Computed values

## hexagonal Tl7Li3 (P63mc)
a learned potential, at 300 K with vibrations, on a structure that the potential relaxed and DFT didn't results
volume at 300 K with vibrations by a learned potential: 24.25 Å³ per atom

## rhombohedral CdBrF (R-3m)
HSE06 results
calculated least direct gap: 3.73 eV

## orthorhombic Al3Th3Si (Imm2)
r²SCAN results
magnetic moment: 0.0 μB/atom

## Ba2NiSi (Pbcm)
r²SCAN results
remark: the magnetic order is undecided
largest atomic moment: 0.24 μB
magnetisation: 0.00 T
size of the spin polarisation at Fermi level: 0.0 %
lead of parallel spins over the best other order: -3.9 meV per magnetic atom

## tetragonal Na2SbBr4 (I4/mmm)
r2SCAN+rVV10 results
width of the clear window above the lowest plasmon: 0.52 eV
width of the hyperbolic range of photon energy: 2.17 eV
chroma C*: 72
lightness L*: 80
redness a*: -10
yellowness b*: 72

## NaAsSeS (Cc)
a fit to the RPA's screening (on r2SCAN's bands) results
inverse range of the screening: 1.15 Å⁻¹

## rhombohedral RhFeO3 (R-3)
r2SCAN+U results
formation energy: -1.3 eV/atom

## Ca2Sn3Te5 (I4/mmm)
r2SCAN+rVV10 results
formation energy: -0.9 eV/atom

## CrF6 (R-3)
mBJ results
calculated excess of the least direct gap over the band gap in mBJ: 0.04 eV

## orthorhombic NiGeSe (Pca21)
r2SCAN+rVV10 results
magnetic moment: 0.0 μB/atom

## orthorhombic TlSb3O4I2 (Amm2)
r²SCAN results
magnetic moment: 0.0 μB/atom

## BaHg2Tl7 (P4/mmm)
r2SCAN+rVV10 results
formation energy: -0.2 eV/atom